Calculated properties

- polar o-phase (Pca21) ZrO₂ (010) film with 6 layers of metal ions and vacuum on both sides, polar c axis, -3% in-plane biaxial strain, unpassivated: r²SCAN+rVV10 (remark: not checked against measurements; it may have no barrier to the lower form; only metastable) surface energy per unit area (mean of both faces, relative to the equally strained crystal) 2.13 J/m2, energy above the unstrained bulk P21/c phase 671.0 meV per cation, ΔE above the lowest-energy configuration found for the same film 149 meV per cation, abs(E_vac(top face) − E_vac(bottom face)) 0.03 eV
- TiN (space group Fm-3m), (153) surface, unreconstructed, vicinal to Ti-ended (111), second lowest-energy edge termination in PBEsol at midway chemical potentials, whose least coordinated atom is Ti with 2 neighbours, stoichiometric: LDA on rescaled PBEsol geometries (remark: not checked against measurements) surface energy per unit area (chemical potentials midway between the pure elements' limits) 4.18 J/m2
- free-standing 4-cation-layer (0001) slab of hexagonal P-3m1 La₂O₃, indexed on a 3.9 × 3.9 × 6.1 Å cell, 2×2 supercell, 3 O per face replaced by NH, per 53 Å² cell: r²SCAN+rVV10 (remark: not checked against measurements) surface energy per unit area (mean of both faces, relative to the crystal and free NH3 and H2O at 0 K) 2.52 J/m2, energy relative to the bulk hexagonal (P-3m1) phase and free NH3 and H2O at 0 K 1048.8 meV per cation, formation energy per NH replacing one O of the pristine slab, using NH₃ and producing H₂O (negative if favorable) 1.715 eV
- β-Ga₂O₃(010) slab in vacuum (10 cation layers, bulk space group C2/m), indices based on a 12.2 × 3.0 × 5.8 Å unit cell, Cl substituted for 2 O per 69 Å² on each face, 2 Cl per O removed: LDA on r²SCAN+rVV10 geometries (remark: not checked against measurements) surface energy per unit area (mean of both faces, relative to the crystal and free HCl and H2O at 0 K) 0.66 J/m2, energy relative to the bulk β (C2/m) phase and free HCl and H2O at 0 K 141.9 meV per cation, reaction energy relative to the bare film per O replaced by 2 Cl, consuming HCl and releasing H₂O (negative if favorable) -2.072 eV, abs(E_vac(top face) − E_vac(bottom face)) 0.00 eV
- polar o-phase (Pca21) HfO₂ (100) film with 4 layers of metal ions and vacuum on both sides, polar axis along c, 2 H₂O adsorbed on each surface per 25 Å² cell: HSE06 on r²SCAN+rVV10 geometries (remark: the same calculation in r2SCAN+rVV10 missed its lab check) surface energy per unit area (mean of both faces, relative to the crystal and free H2O at 0 K) 0.02 J/m2
- Co (space group P63/mmc), (40-43) surface, unreconstructed, terrace ending in a close pair of planes, vicinal to (10-11), second lowest-energy edge termination in PBEsol, whose least coordinated atom is Co with 6 neighbours: PBEsol (remark: not checked against measurements) surface energy per unit area 3.02 J/m2; vs expt.: Co (phase not stated): mean surface energy = 2.282 J/m² (high temperature, printed temperature unit doubtful)
- a free-standing (211) film of 5 cation layers cut from antipolar orthorhombic (Pbca) Hf0.5Zr0.5O2, indexed on a 10.0 × 5.2 × 5.1 Å cell, Hf and Zr in alternate planes, at -3% biaxial strain, bare: one-shot HSE06 on r²SCAN+rVV10 orbitals and geometries (remark: not checked against measurements) surface energy per unit area (mean of both faces, relative to the equally strained crystal) 1.01 J/m2, energy above the unstrained bulk P21/c phase 407.9 meV per cation, total energy of the uncleaved crystal at matching strain relative to that of undeformed monoclinic bulk (space group P21/c) 140.7 meV per cation
- a free-standing (001) film of 6 cation layers cut from α-PbO2-type (Pbcn) GeO2, indexed on a 4.3 × 5.3 × 4.8 Å cell, 2×1 cell, with 2 H2O taken up on each face per 46 Å² cell: PBEsol on r²SCAN+rVV10 geometries (remark: the same calculation in r2SCAN+rVV10 missed its lab check) surface energy per unit area (mean of both faces, relative to the crystal and free H2O at 0 K) 0.31 J/m2, adsorption energy per H₂O relative to the bare film (negative if favorable) -1.311 eV
- unsupported (0001) nanosheet of 10 cation layers taken from the wurtzite polymorph of ZnO (P6_3mc), 2×2 slab, positive and negative faces covered with OH⁻ and H⁺, respectively, at 2 per 36 Å² each: PBEsol on r²SCAN+rVV10 geometries (remark: not checked against measurements) surface energy per unit area (mean of both faces, relative to the crystal and free H2O at 0 K) 0.46 J/m2, E_rel (refs. bulk P63mc WZ and free H₂O, 0 K) 52.0 meV per cation, H₂O adsorption energy per pair of charges placed on the faces, relative to the clean slab (negative if exothermic) -3.021 eV
- unsupported (0001) nanosheet of 6 cation layers taken from the wurtzite polymorph of GaN (P6_3mc), p(2×2), 1 extra N³⁻ on the + face and 1 N³⁻ vacancies on the − face per 35 Å² cell: PBEsol on r²SCAN+rVV10 geometries (remark: not checked against measurements; unsure, as the film's gap is nearly or fully closed in r2SCAN+rVV10) surface energy per unit area (mean of both faces) 2.65 J/m2, ΔE vs. bulk WZ (P63mc) 483.4 meV per cation, energy change relative to the bare film per pair of surface charges added (negative = favorable) -1.926 eV, vacuum level offset ΔE_vac (positive polar face minus negative polar face) -1.01 eV
- (010) slab in vacuum with 12 cation layers cleaved from bulk θ-Al₂O₃ (space group C2/m), hkl relative to a 11.8 Å × 2.9 Å × 5.6 Å cell, unpassivated: r²SCAN+rVV10 (remark: not checked against measurements) surface energy per unit area (mean of both faces) 2.14 J/m2, energy relative to bulk α-corundum (R3̄c) 434.0 meV per cation, abs(E_vac(top face) − E_vac(bottom face)) 0.00 eV
- free-standing fluorite-type CeO₂ (Fm-3m) nanosheet with (100) faces and 4 cation layers, clean surface: PBEsol on r²SCAN+rVV10 geometries (remark: not checked against measurements) surface energy per unit area (mean of both faces) 1.61 J/m2, film energy relative to the bulk cubic (fluorite, Fm-3m) phase 740.0 meV per cation, abs(E_vac(top face) − E_vac(bottom face)) 0.01 eV
- NiSi₂, (597) surface plane, fluorite structure, unreconstructed, vicinal to (111), terraces terminated by a complete Si-Ni-Si trilayer, third most stable edge termination in PBEsol at mid-range chemical potentials, lowest-coordinated atom 4-fold Ni, Si deficit of 1 per period relative to bulk plus terraces: RPBE on rescaled PBEsol geometries (remark: not checked against measurements) surface energy per unit area (chemical potentials midway between the pure elements' limits) 1.03 J/m2
- isolated slab of 6 cation layers cleaved from bulk rutile SnO₂ (P42/mnm) along the (100) plane, 2×1 cell, 2 × (O → 2 F) on each face, 30 Å² cell: r²SCAN on r²SCAN+rVV10 geometries (remark: not checked against measurements) surface energy per unit area (mean of both faces, relative to the crystal and free HF and H2O at 0 K) -0.31 J/m2, E_rel (ref. bulk P42/mnm rutile + free HF + free H₂O, T = 0 K) -98.6 meV per cation, reaction energy relative to the bare film per O replaced by 2 F, consuming HF and releasing H₂O (negative if favorable) -1.674 eV, abs(E_vac(top face) − E_vac(bottom face)) 0.00 eV